First-principles data

ScTi₂Co₃ (space group No. 123), along: 0 0 1 | DFT (PBEsol) | ideal tensile strength: 26.8 GPa | tensile strain at the peak stress: 28 %
Zr₂AlN (space group No. 194), along: 0 0 1 | DFT (PBEsol) | ideal tensile strength: 26.59 GPa | tensile strain at the peak stress: 24 %
AlB2-type yttrium diboride, along: 0 0 1 | DFT (PBEsol) | ideal tensile strength: 38.2 GPa | tensile strain at the peak stress: 28 %